With DFT-r2SCAN, we obtain for a neutral Si vacancy (V_{Si}) in TiSiC2 in #115 (32-atom cell) (remark: doubtful: the moment doesn't fit the electron count, so bands are partly filled on this k-mesh) a total magnetic moment per cell of 2.667 μ_B and a maximum spin magnetic moment on a single atom of 0.314 μ_B. With SOGGA, we obtain for a (110)-oriented surface of Ru5Nb2Ti3 in #123 (4.3 Å film) (remark: doubtful) an average DOS within approximately ±0.2 eV of the Fermi level of 0.681 states/eV per atom.